{"formula": "trigonal Sn₂PtSe₆", "sg": "P3̄1m", "case": "nanosheet, layer count 1", "xc": "HSEsol", "electron affinity [eV]": 4.5}
{"formula": "orthorhombic CaPbO₃ (100) surface", "case": "5.9 Å thick layer", "xc": "MS-B86bl", "electron affinity [eV]": 4.2}
{"formula": "orthorhombic ordered In₀.₄Al₀.₆Sb (010) surface", "sg": "Imm2", "case": "11.1 Å thick layer", "xc": "r2SCAN meta-GGA", "electron affinity [eV]": 4.0}
{"formula": "orthorhombic SrSnS₂ (100) surface", "sg": "Pmn2₁", "case": "10.4 Å thick layer", "xc": "HSE06 hybrid DFT", "electron affinity [eV]": 3.1}
{"formula": "monoclinic Cu₂CdGeSSe₃ (010) surface", "sg": "Cm", "case": "4.0 Å thick layer", "xc": "r2SCAN meta-GGA", "electron affinity [eV]": 4.0}
{"formula": "orthorhombic BaCaZnBi₂ (100) surface", "sg": "Cmc2₁", "case": "9.5 Å thick layer", "xc": "HSE06 hybrid DFT", "electron affinity [eV]": 3.0}
{"formula": "trigonal MgPb₂S₂Se (112̄0) surface", "sg": "P3m1", "case": "6.1 Å thick layer", "xc": "WC", "electron affinity [eV]": 3.9}
{"formula": "monoclinic CuGaOS (001) surface", "sg": "P2₁/c", "case": "8.8 Å thick layer", "xc": "HSEsol", "electron affinity [eV]": 3.6}
{"formula": "monoclinic TiVO₄ (010) surface", "sg": "P2₁/m", "case": "11.0 Å thick layer", "xc": "HISS", "electron affinity [eV]": 4.4}
{"formula": "orthorhombic Cu₂GeSSe₂ (100) surface", "sg": "Cmc2₁", "case": "17.3 Å thick layer", "xc": "vdW-DF2", "electron affinity [eV]": 4.8}
{"formula": "monoclinic RbVCl₆ (010) surface", "sg": "C2/m", "case": "13.8 Å thick layer", "xc": "r2SCAN meta-GGA", "electron affinity [eV]": 6.4}
{"formula": "ZnIn4P4S", "sg": "R3m", "case": "(11-20) surface, 6.2 Å film", "xc": "r2SCAN meta-GGA", "electron affinity [eV]": 4.5}
{"formula": "trigonal Ba₂Zn₂O₂SeTe (112̄0) surface", "sg": "P3m1", "case": "8.4 Å thick layer", "xc": "r2SCAN meta-GGA", "electron affinity [eV]": 1.8}
{"formula": "monoclinic PdSeO₃", "sg": "C2/m", "case": "nanosheet, layer count 3", "xc": "rVV10", "electron affinity [eV]": 4.6}
{"formula": "LiCdBO3", "sg": "P-1", "case": "(110) surface, 8.8 Å film", "xc": "r2SCAN meta-GGA", "electron affinity [eV]": 2.6}
{"formula": "trigonal PtSSe", "sg": "P3̄m1", "case": "nanosheet, layer count 3", "xc": "DFT-LDA", "remark": "doubtful", "electron affinity [eV]": 4.7}